Simulation summary

imiterite (Ag2HgS2) (space group P21/c), (010) surface, 7.9 Å film by PBEsol+D3(BJ) (remark: doubtful: it includes the strain energy of another functional's geometry) → E_surf 0.9 J/m2
HfSn2SiO8 (space group Immm), (010) surface, 9.8 Å film by HSE06 hybrid DFT → E_surf 1.0 J/m2
tetragonal Mg4RhCu (space group I422), (100) face, d_slab = 9.5 Å by rMS-RPBEl (remark: doubtful: it includes the strain energy of another functional's geometry) → E_surf 1.3 J/m2
cubic HfTiMoCo (space group F-43m), (110) face, d_slab = 8.8 Å by HSEsol (remark: doubtful: it includes the strain energy of another functional's geometry) → E_surf 2.7 J/m2
La3NTeSe (space group P21/m), (110) surface, 7.6 Å film by PET-OMat-S (machine-learned potential) → E_surf 0.6 J/m2
rhombohedral MoNi2Si3 (space group R3m), (11-20) face, d_slab = 3.7 Å by MACE-MPA-0 (machine-learned potential) → E_surf 1.5 J/m2
ScZnIn2 (space group Cmcm), (001) surface, 5.0 Å film by DFT (PBEsol) → E_surf 0.8 J/m2
tetragonal Co8Al (space group I4/mmm), (101) face, d_slab = 9.4 Å by r2SCAN meta-GGA → E_surf 2.6 J/m2
tetragonal Nb6WRh (space group I4/mmm), (100) face, d_slab = 9.1 Å by HSE06 hybrid DFT (remark: doubtful: it includes the strain energy of another functional's geometry) → E_surf 2.6 J/m2
orthorhombic Ba2SrCl6 (space group Immm), (110) face, d_slab = 8.2 Å by MS-PBEl (remark: doubtful: it includes the strain energy of another functional's geometry) → E_surf 0.1 J/m2
monoclinic Ba2HgAsSb (space group P2_1/m), (010) face, d_slab = 14.1 Å by optB88-vdW (remark: doubtful: it includes the strain energy of another functional's geometry) → E_surf 0.7 J/m2
V2Mo (space group I4/mmm), (110) surface, 12.8 Å film by mBEEF (remark: doubtful: it includes the strain energy of another functional's geometry) → E_surf 2.7 J/m2